Computed values

## tetragonal InLa$_{5}$Pt$_{2}$ in I4/mcm
r2SCAN results
Bader volume averaged over La sites: 26.7 Å^3
Bader volume averaged over Pt sites: 32.2 Å^3
Bader volume averaged over In sites: 42.9 Å^3

## monoclinic Au$_{2}$Bi$_{2}$PdSb$_{2}$ in C2/m
r²SCAN+rVV10 results
Bader volume averaged over Pd sites: 19.2 Å^3
Bader volume averaged over Au sites: 23.9 Å^3
Bader volume averaged over Bi sites: 26.6 Å^3
Bader volume averaged over Sb sites: 25.5 Å^3